First-principles data

Formula, Space group, Method, Longitudinal speed of sound in a polycrystal [km/s], Transverse speed of sound in a polycrystal [km/s], Elastic Debye temperature [K]
GaAl2InAs2PSb, "Pm, no. 6", PET-OMat-S (machine-learned potential), 4.818, 2.763, 308.6
Ti2NbAl9, "P-3m1, no. 164", DFT (PBEsol), 7.456, 4.332, 574.3